DFT results

Formula  Space group  Method  Imaginary dielectric function ε2 (interband only) at 0.5 eV  Imaginary dielectric function ε2 (interband only) at 0.75 eV  Imaginary dielectric function ε2 (interband only) at 1 eV  Imaginary dielectric function ε2 (interband only) at 1.25 eV  Imaginary dielectric function ε2 (interband only) at 1.5 eV  Imaginary dielectric function ε2 (interband only) at 2 eV
Ho₃Ni₆Ga₂  Im3̄m  r2SCAN meta-GGA  94  66  35  26  28  26